Computed values

V_Ti in titanium trisulphide in P21/m was studied in r2SCAN+rVV10 with HSE06 band edges, where its ZPL (h⁺ capture at q = -2) equals 0.72 eV, its Franck-Condon shift dFC for capture of a hole by a center of charge -2 equals 0.08 eV, its photoluminescence peak energy for radiative recombination of a valence-band hole with the defect in charge state -2 equals 0.64 eV and its free-to-bound emission linewidth at 300 K (hole capture in charge state -2) equals 0.15 eV.
Mo as a dilute alloying solute in Al3Ni2La in Cmcm was studied in r2SCAN (remark: it replaces Ni), where its heat of solution ΔH_sol at the solubility limit equals 1.43 eV and its solute misfit volume equals 12.8 Å³ per solute atom.
C_O in orthorhombic scandium(III) molybdate (site 8d at 0.17 0.36 0.2) was studied in HSE06 (remark: further charges may be stable), where its (+4/+3) CTL above the VBM equals 1.67 eV, its (+4/+3) CTL below the CBM equals 3.47 eV, its (+3/+2) CTL above the VBM equals 2.64 eV, its (+3/+2) CTL below the CBM equals 2.50 eV, its (+2/+1) CTL above the VBM equals 3.39 eV and its (+2/+1) CTL below the CBM equals 1.75 eV.
The (001) surface of YZr4O9 in P1 (ending in YO over O, Zr and 2 O and, on the other side, ending in O over Zr and O) was studied in r2SCAN, where its surface energy averaged over both terminations equals 1.37 J/m^2 and its half the trace of the mean surface stress tensor (tensile positive) equals -0.3 N/m.